Calculated properties

## the reaction Ir(EtCp)(cod)* → Ir(EtCp)* + cod* on Ir(111) precovered with 5.0 O per nm², 1.61 nm² cell, cod: 1,5-cyclooctadiene
rev-vdW-DF2 results
remark: the barrier may be too high, as the path starts above the reactants' lowest state; DFT didn't follow the whole path
iridium-carbon distance in the activated complex (bond being broken): 2.05 Å
rigid-slab imaginary frequency at the first-order saddle point, given as a positive number: 141 cm-1
net charge on the adsorbate at the saddle point (Bader partitioning): 0.52 e
zero-point energy correction to the forward activation energy: -0.18 eV

## the reaction Ir(Me-amd)(CO)2* → Ir(Me-amd)(CO)* + CO* on Al/Ir-terminated IrAl(110), Me-amd: N,N'-dimethylacetamidinate
rev-vdW-DF2 results
iridium-carbon distance in the activated complex (bond being broken): 2.87 Å
rigid-slab imaginary frequency at the first-order saddle point, given as a positive number: 30 cm-1
net charge on the adsorbate at the saddle point (Bader partitioning): -0.71 e
zero-point energy correction to the forward activation energy: -0.07 eV

## reaction Ir(C2H4)(Cp)* → Ir(C2H4)* + (Cp)* on Si-terminated IrSi(011) (axes b < a < c)
rev-vdW-DF2 results
iridium-carbon distance in the activated complex (bond being broken): 2.52 Å
rigid-slab imaginary frequency at the first-order saddle point, given as a positive number: 111 cm-1
net charge on the adsorbate at the saddle point (Bader partitioning): -0.94 e
zero-point energy correction to the forward activation energy: -0.07 eV